{"compound": "monoclinic HfO₂", "space_group": "P2₁/c, No. 14", "system": "Cu–N defect pair (Cuᵢ–N_O), charge +1, spin 1/2, on the O site with 3 Hf at a mean 2.08 Å, about C1 symmetry, nucleus: O with 1 Cu at 1.94 Å and 3 Hf at 2.13 to 2.19 Å, 1.94 Å from the atom with the most spin", "method": "HSE06", "integrated p spin density inside the atomic PAW sphere [electrons]": 0.052}